When CdTiBi2 (R-3m) is calculated with DFT-PBE, the near-Fermi-level density of states (DOS, window half-width ≈ 0.2 eV) is 0.732 states/eV per atom and the mean Fermi velocity ⟨v_F⟩ is 5.390 10⁵ m/s. When V₃Ge (P6₃/mmc, No. 194) is calculated with DFT (LDA), the near-Fermi-level density of states (DOS, window half-width ≈ 0.2 eV) is 1.546 states/eV per atom, the maximum spin magnetic moment on a single atom is 0.000 μB and the spin polarisation in the vicinity of the Fermi level is -3.35 %. We ran DFT-PBE on TiVMnCu (P4mm, No. 99) and found that its near-Fermi-level density of states (DOS, window half-width ≈ 0.2 eV) is 1.066 states/eV per atom and its mean Fermi velocity ⟨v_F⟩ is 2.217 10⁵ m/s. We ran revTPSS on In (I4₁/amd, No. 141) and found that its near-Fermi-level density of states (DOS, window half-width ≈ 0.2 eV) is 0.522 states/eV per atom and its mean Fermi velocity ⟨v_F⟩ is 13.49 10⁵ m/s. We ran TPSS on TaWRh6 (P4/mmm) and found that its near-Fermi-level density of states (DOS, window half-width ≈ 0.2 eV) is 0.601 states/eV per atom. When Nb₄AsP₃ (C2, No. 5) (uniaxial [010] strain of +3%) is calculated with BLYP (remark: doubtful), the near-Fermi-level density of states (DOS, window half-width ≈ 0.2 eV) is 0.190 states/eV per atom. We ran DFT-PBE on TaSiCSn (P3m1, No. 156) (in the GeSiCSn lattice) and found that its near-Fermi-level density of states (DOS, window half-width ≈ 0.2 eV) is 0.636 states/eV per atom. We ran vdW-DF on NaCuB₂Te₄ (I422, No. 97) (under 8 GPa pressure) and found that its near-Fermi-level density of states (DOS, window half-width ≈ 0.2 eV) is 0.108 states/eV per atom. When TaNb4C5 (R-3m) is calculated with LDA (VWN) (remark: doubtful: the k-mesh, or the interpolation on it, may be too coarse), the near-Fermi-level density of states (DOS, window half-width ≈ 0.2 eV) is 0.386 states/eV per atom. When Lu₄IrAuAg₂ (R3̄m, No. 166) (uniaxial [0001] strain of -2.4%) is calculated with revPBE, the near-Fermi-level density of states (DOS, window half-width ≈ 0.2 eV) is 0.594 states/eV per atom, the strain energy E_s is 5.265 meV atom⁻¹ and the σ (uniaxial, tension positive) is -3.509 GPa. We ran r²SCAN+rVV10 on Pb₂HgSe₂Te (Immm, No. 71) (remark: doubtful) and found that its near-Fermi-level density of states (DOS, window half-width ≈ 0.2 eV) is 0.215 states/eV per atom. When AuSbTe2 (R3m) (-1.5% biaxial strain in the (0001) plane) is calculated with WC, the near-Fermi-level density of states (DOS, window half-width ≈ 0.2 eV) is 0.602 states/eV per atom and the mean Fermi velocity ⟨v_F⟩ is 8.063 10⁵ m/s. We ran DFT-PBE on LiAu2 (P-3m1) and found that its near-Fermi-level density of states (DOS, window half-width ≈ 0.2 eV) is 0.253 states/eV per atom and its mean Fermi velocity ⟨v_F⟩ is 11.97 10⁵ m/s. We ran AM05 on Ti₃Mn₃Sn₂ (P6̄m2, No. 187) and found that its near-Fermi-level density of states (DOS, window half-width ≈ 0.2 eV) is 1.103 states/eV per atom, its spin polarisation in the vicinity of the Fermi level is -8.44 % and its maximum spin magnetic moment on a single atom is 1.744 μB. We ran DFT (r2SCAN) on Co₂Ni₂GeSi₃ (Pm, No. 6) (under biaxial strain of -1.5% in the (001) plane, other dimensions fixed) and found that its near-Fermi-level density of states (DOS, window half-width ≈ 0.2 eV) is 0.339 states/eV per atom. We ran DFT-PBE on Cr₃NiO₆ (R3, No. 146) (in the Ti₃NiO₆ lattice) (remark: doubtful) and found that its near-Fermi-level density of states (DOS, window half-width ≈ 0.2 eV) is 0.590 states/eV per atom and its spin polarisation in the vicinity of the Fermi level is 99.89 %.